Simulation summary

We ran a calculation of masses (PBEsol's bands fitted to HSE06's, without spin-orbit coupling) on h-BN (No. 194) and found that its electron complexity factor (HSE06) is 7.6, its HSE06 electron DOS mass is 2.41 m_e, its m<sub>e</sub>* (HSE06, lightest direction) is 0.45 m_e, its effective mass m* of electrons along the axis of largest mass from the HSE06 hybrid functional is 2.62 m_e, its minimum vertical separation between the two lowest conduction bands near the CBM (HSE06) is 1.22 eV and its assured HSE06 conduction-band complexity factor is 7.6. We ran a calculation of masses (PBEsol's bands fitted to HSE06's, without spin-orbit coupling) on Mg2NiH4 (C2/c) and found that its electron complexity factor (HSE06) is 4.6, its HSE06 electron DOS mass is 1.85 m_e, its m<sub>e</sub>* (HSE06, lightest direction) is 0.44 m_e, its effective mass m* of electrons along the axis of largest mass from the HSE06 hybrid functional is 1.13 m_e, its minimum vertical separation between the two lowest conduction bands near the CBM (HSE06) is 0.13 eV and its assured HSE06 conduction-band complexity factor is 4.6. We ran a calculation of masses (PBEsol's bands fitted to HSE06's, without spin-orbit coupling) on rhombohedral AlSiTe (No. 166) and found that its electron complexity factor (HSE06) is 6.1, its HSE06 electron DOS mass is 2.35 m_e, its m<sub>e</sub>* (HSE06, lightest direction) is 0.68 m_e, its effective mass m* of electrons along the axis of largest mass from the HSE06 hybrid functional is 0.76 m_e, its minimum vertical separation between the two lowest conduction bands near the CBM (HSE06) is 0.05 eV and its assured HSE06 conduction-band complexity factor is 6.1.